Calculated properties

Within DFT (r2SCAN), an O atom (bonded to 2 In and 2 Zn; 3.81 Å from the defect) at an O vacancy holding two H (charge +2; as one H on metal and a hydroxyl; the missing O was bonded to 2 In and 2 Zn; nearest metals In at 2.2 Å, In at 2.6 Å, Zn at 2.7 Å, Zn at 3.0 Å and In at 3.8 Å) in amorphous 2:1:2 indium-gallium-zinc oxide (remark: such values missed their lab check; a learned potential made the glass; the structure isn't a minimum in HSE06) is found to have a ¹⁷O quadrupole coupling C_Q (eQV_zz/h) of -1.15 MHz and an EFG asymmetry parameter η of 0.15.
An O atom (bonded to 1 In and 2 Ga at 1.81 to 2.06 Å) in amorphous InGaZnO4 generated with a cooling rate of 3 K/ps (no defects, quench #2) was studied in r²SCAN with semicore states (remark: such values missed their lab check; a learned potential made the glass), where its ¹⁷O quadrupole coupling C_Q (eQV_zz/h) equals 4.86 MHz.
An O atom (bonded to 4 Zn; 2.76 Å from the defect) at interstitial H (charge -1; as H on metal; nearest metals Zn at 1.7 Å, Zn at 1.8 Å, Ga at 2.5 Å, Zn at 3.1 Å and Ga at 3.3 Å) in a-GaZnO (Ga:Zn = 1:1) was studied in DFT (r2SCAN) (remark: such values missed their lab check; a learned potential made the glass; usually not the lowest form at this charge), where its ¹⁷O quadrupole coupling C_Q (eQV_zz/h) equals 1.12 MHz and its EFG asymmetry parameter η equals 0.67.
An O atom (bonded to 2 Ga and 1 Zn; 3.42 Å from the defect) at an O vacancy holding one H (charge +1; as H on metal; the missing O was bonded to 2 In, 1 Ga and 1 Zn; nearest metals Ga at 1.9 Å, Zn at 2.5 Å, In at 2.7 Å, In at 3.1 Å and In at 3.6 Å) in amorphous In-Ga-Zn oxide (In:Ga:Zn = 3:2:1) was studied in LAK on r²SCAN geometries (remark: such values missed their lab check; a learned potential made the glass), where its ¹⁷O quadrupole coupling C_Q (eQV_zz/h) equals 2.93 MHz.
Within LAK on r²SCAN geometries, an O atom (bonded to 2 Ga and 2 Zn; 2.67 Å from the defect) at an O vacancy holding one H (charge +1; as H on metal; the missing O was bonded to 3 Ga and 1 Zn; nearest metals Ga at 1.8 Å, Ga at 2.2 Å, Ga at 2.3 Å, Zn at 2.3 Å and Ga at 2.9 Å) in amorphous 1:3:2 indium-gallium-zinc oxide (remark: such values missed their lab check; a learned potential made the glass) is found to have a ¹⁷O quadrupole coupling C_Q (eQV_zz/h) of 2.69 MHz.
Within DFT (r2SCAN), an O atom (bonded to 1 In, 1 Ga and 2 Zn; 2.93 Å from the defect) at an O vacancy (charge +2; the missing O was bonded to 2 In and 1 Ga; nearest metals In at 2.3 Å, In at 2.3 Å, Ga at 2.4 Å, Zn at 2.6 Å and Zn at 3.4 Å) in amorphous 4:2:3 indium-gallium-zinc oxide (remark: such values missed their lab check; a learned potential made the glass; the sign means little, as η is near 1) is found to have a ¹⁷O quadrupole coupling C_Q (eQV_zz/h) of 3.71 MHz and an EFG asymmetry parameter η of 1.
Within DFT (r2SCAN), an O atom (bonded to 3 In at 2.11 to 2.14 Å) in amorphous In2O3 (defect-free, quenched sample 1) (remark: such values missed their lab check; a learned potential made the glass) is found to have a ¹⁷O quadrupole coupling C_Q (eQV_zz/h) of 4.80 MHz and an EFG asymmetry parameter η of 0.50.
Within DFT (r2SCAN), an O atom (bonded to 3 Ga; 2.90 Å from the defect) at an O vacancy holding one H (charge +1; as H on metal; the missing O was bonded to 3 Ga; nearest metals Ga at 1.9 Å, Ga at 2.2 Å, Ga at 2.3 Å, Ga at 3.3 Å and Ga at 3.7 Å) in amorphous Ga2O3 (a-Ga2O3) (remark: such values missed their lab check; a learned potential made the glass) is found to have a ¹⁷O quadrupole coupling C_Q (eQV_zz/h) of 4.92 MHz and an EFG asymmetry parameter η of 0.57.
Within DFT (r2SCAN), an O atom (bonded to 2 In and 2 Zn at 1.93 to 2.32 Å) in a-InZnO (In:Zn = 1:2) (no defects, quench #1) (remark: such values missed their lab check; a learned potential made the glass) is found to have a ¹⁷O quadrupole coupling C_Q (eQV_zz/h) of 1.73 MHz and an EFG asymmetry parameter η of 0.37.
An O atom (bonded to 1 In and 2 Ga; 3.67 Å from the defect) at an O vacancy holding one H (charge -1; as H on metal; the missing O was bonded to 3 In; nearest metals In at 1.6 Å, In at 2.1 Å, Ga at 3.1 Å, In at 3.5 Å and In at 3.6 Å) in a-InGaO (In:Ga = 1:1) was studied in LAK on r²SCAN geometries (remark: such values missed their lab check; a learned potential made the glass; it may ionize in a larger cell; metals trap two of the electrons, and in HSE06 such forms are almost never as stable as charge +1; the sign means little, as η is near 1), where its ¹⁷O quadrupole coupling C_Q (eQV_zz/h) equals -4.00 MHz.
An O atom (bonded to 1 In and 3 Zn; 2.82 Å from the defect) at an O vacancy holding one H (charge -1; as H on metal; the missing O was bonded to 2 Ga and 1 Zn; nearest metals Ga at 1.8 Å, Zn at 2.0 Å, Ga at 2.4 Å, Zn at 2.5 Å and Zn at 3.1 Å) in amorphous 1:3:6 indium-gallium-zinc oxide was studied in HSE06 on r²SCAN geometries (remark: such values missed their lab check; a learned potential made the glass; it may ionize in a larger cell; metals trap two of the electrons, and in HSE06 such forms are almost never as stable as charge +1), where its ¹⁷O quadrupole coupling C_Q (eQV_zz/h) equals 2.12 MHz.
An O atom (bonded to 2 In and 2 Ga; 3.59 Å from the defect) at an O vacancy (charge +2; the missing O was bonded to 2 In and 2 Zn; nearest metals Zn at 2.2 Å, In at 2.4 Å, In at 2.5 Å, Zn at 2.7 Å and Ga at 3.4 Å) in amorphous 3:1:1 indium-gallium-zinc oxide was studied in HSE06 on r²SCAN geometries (remark: such values missed their lab check; a learned potential made the glass), where its ¹⁷O quadrupole coupling C_Q (eQV_zz/h) equals 5.07 MHz.
Within DFT (r2SCAN), an O atom (bonded to 3 Ga; 3.38 Å from the defect) at interstitial H (charge +1; as a hydroxyl; nearest metals In at 2.4 Å, Ga at 2.6 Å, In at 2.7 Å, In at 2.9 Å and Ga at 3.2 Å) in a-InGaO (In:Ga = 3:1) (remark: such values missed their lab check; a learned potential made the glass) is found to have a ¹⁷O quadrupole coupling C_Q (eQV_zz/h) of 3.27 MHz and an EFG asymmetry parameter η of 0.11.
Within HSE06 on r²SCAN geometries, an O atom (bonded to 3 In and 1 Zn; 3.16 Å from the defect) at interstitial H (charge -1; as a hydroxyl; nearest metals In at 2.6 Å, Zn at 2.6 Å, In at 2.7 Å, Zn at 2.7 Å and In at 2.8 Å) in amorphous 5:1:6 indium-gallium-zinc oxide (remark: such values missed their lab check; a learned potential made the glass; the structure isn't a minimum in HSE06; it may ionize in a larger cell; metals trap two of the electrons, and in HSE06 such forms are almost never as stable as charge +1; the sign means little, as η is near 1) is found to have a ¹⁷O quadrupole coupling C_Q (eQV_zz/h) of 1.76 MHz.
Within LAK on r²SCAN geometries, an O atom (bonded to 2 In and 2 Ga at 1.91 to 2.36 Å) in amorphous In-Ga-Zn oxide (In:Ga:Zn = 2:3:1) (defect-free, quenched sample 2) (remark: such values missed their lab check; a learned potential made the glass) is found to have a ¹⁷O quadrupole coupling C_Q (eQV_zz/h) of 3.16 MHz.
Within r²SCAN with semicore states, an O atom (bonded to 4 In at 2.15 to 2.32 Å) in amorphous 10:1:1 indium-gallium-zinc oxide (no defects, quench #4) (remark: such values missed their lab check; a learned potential made the glass) is found to have a ¹⁷O quadrupole coupling C_Q (eQV_zz/h) of 4.62 MHz.
Within HSE06 on r²SCAN geometries, an O atom (bonded to 2 In and 1 Zn; 3.61 Å from the defect) at interstitial H (charge +1; as a hydroxyl; nearest metals Ga at 2.4 Å, In at 2.5 Å, Ga at 2.5 Å, Zn at 2.6 Å and Ga at 2.9 Å) in amorphous 2:2:1 indium-gallium-zinc oxide (remark: such values missed their lab check; a learned potential made the glass) is found to have a ¹⁷O quadrupole coupling C_Q (eQV_zz/h) of 6.55 MHz.
Within HSE06 on r²SCAN geometries, an O atom (bonded to 3 In at 2.13 to 2.21 Å) in amorphous 4:1:1 indium-gallium-zinc oxide (no defects, quench #1) (remark: such values missed their lab check; a learned potential made the glass) is found to have a ¹⁷O quadrupole coupling C_Q (eQV_zz/h) of 3.70 MHz.
Within LAK on r²SCAN geometries, an O atom (neighbours Ga at 1.93 Å (which has 4 O), Ga at 1.97 Å (4 O), Zn at 2.05 Å (4 O), Ga at 2.08 Å (4 O); 2.69 Å from the defect) at an O vacancy (charge +2; the missing O was bonded to 2 Ga and 2 Zn; nearest metals Ga at 2.1 Å, Zn at 2.4 Å, Zn at 2.8 Å, Ga at 3.0 Å and Zn at 3.4 Å) in a-GaZnO (Ga:Zn = 1:2) (remark: such values missed their lab check; a learned potential made the glass; includes a lasting rearrangement of the glass) is found to have a ¹⁷O quadrupole coupling C_Q (eQV_zz/h) of -2.26 MHz and an EFG asymmetry parameter η of 0.71.
An O atom (bonded to 2 In, 1 Ga and 1 Zn; to 2 In and 1 Ga without the defect; 3.93 Å from the defect) at interstitial H (charge +1; as a hydroxyl; nearest metals Zn at 2.3 Å, Zn at 2.5 Å, Zn at 2.5 Å, In at 2.6 Å and In at 2.7 Å) in amorphous 3:1:2 indium-gallium-zinc oxide was studied in DFT (r2SCAN) (remark: such values missed their lab check; a learned potential made the glass), where its ¹⁷O quadrupole coupling C_Q (eQV_zz/h) equals 3.43 MHz and its EFG asymmetry parameter η equals 0.56.
An O atom (bonded to 3 In; 2.70 Å from the defect) at an O vacancy holding two H (charge 0; as two H on metals; the missing O was bonded to 3 In and 1 Zn; nearest metals In at 2.1 Å, Zn at 2.3 Å, In at 2.5 Å, In at 2.6 Å and Zn at 3.4 Å) in amorphous In-Ga-Zn oxide (In:Ga:Zn = 1:1:2) was studied in LAK on r²SCAN geometries (remark: such values missed their lab check; a learned potential made the glass; includes a lasting rearrangement of the glass), where its ¹⁷O quadrupole coupling C_Q (eQV_zz/h) equals 1.96 MHz.
Within DFT (r2SCAN), an O atom (bonded to 4 In; 2.73 Å from the defect) at interstitial H (charge -1; as a hydroxyl; nearest metals In at 2.4 Å, In at 2.6 Å, In at 2.6 Å, In at 2.9 Å and In at 3.0 Å) in a-InZnO (In:Zn = 5:1) (remark: such values missed their lab check; a learned potential made the glass; it may ionize in a larger cell; metals trap two of the electrons, and in HSE06 such forms are almost never as stable as charge +1; includes a lasting rearrangement of the glass) is found to have a ¹⁷O quadrupole coupling C_Q (eQV_zz/h) of -2.15 MHz and an EFG asymmetry parameter η of 0.36.
Within DFT (r2SCAN), an O atom (bonded to 1 In and 3 Zn; 3.56 Å from the defect) at interstitial H (charge -1; as a hydroxyl; nearest metals Zn at 2.3 Å, In at 2.6 Å, In at 2.7 Å, In at 3.0 Å and In at 3.0 Å) in amorphous 2:1:1 indium-gallium-zinc oxide (remark: such values missed their lab check; a learned potential made the glass; it may ionize in a larger cell; metals trap two of the electrons, and in HSE06 such forms are almost never as stable as charge +1) is found to have a ¹⁷O quadrupole coupling C_Q (eQV_zz/h) of 3.42 MHz and an EFG asymmetry parameter η of 0.32.
An O atom (bonded to 2 Ga and 1 Zn at 1.85 to 1.93 Å) in a-GaZnO (Ga:Zn = 5:1) (no defects, quench #1) was studied in HSE06 on r²SCAN geometries (remark: such values missed their lab check; a learned potential made the glass), where its ¹⁷O quadrupole coupling C_Q (eQV_zz/h) equals 5.96 MHz.